Computed values

According to r2SCAN+rVV10, Ni7Cu3 in C2/m has an electronic density of states near the Fermi level (within about 0.2 eV) of 0.879 states/eV per atom, a spin polarisation in the vicinity of the Fermi level of -64.94 % and a maximum spin magnetic moment on a single atom of 0.669 Bohr magnetons. According to DFT (LDA), the BiCaLi (100) surface in Pnma (11.5 Å thick) (remark: doubtful: the cell's symmetry or starting geometry may have kept it from a lower structure) has an ionization energy of 3.6 eV. At the PET-OMat-S (machine-learned potential) level, the V7Ti5 (10-10) surface in P-3m1 (4.3 Å thick) shows a surface energy σ of 2.0 J/m². At the hybrid DFT (HSE06) level, the Zn4SSe3 (010) surface in Cm (9.8 Å thick) shows a conduction band minimum below the vacuum level of 3.5 eV. At the DFT (PBEsol) level, a (001) film of NiCo2 (≈10-Å-thick layer, film plane {100} in the underlying cubic frame) shows an electron work function of 4.8 eV. At the N12-SX level, W replacing Zr in cubic zirconium vanadate in Pa-3 (1-in-4 replacement) (remark: doubtful: differences from other cells or methods may come from unequal k-meshes, smearings or other settings) shows a total magnetic moment per cell of 2 Bohr magnetons and a maximum spin magnetic moment on a single atom of 0.532 Bohr magnetons. At the DFT (PBEsol) level, the Co8Ir (001) surface in I4/mmm (3.5 Å thick) shows an electron work function of 4.8 eV. At the DFT (r2SCAN) level, RuLaK2O6 in Fm-3m shows an electronic density of states near the Fermi level (within about 0.4 eV) of 0.489 states/eV per atom.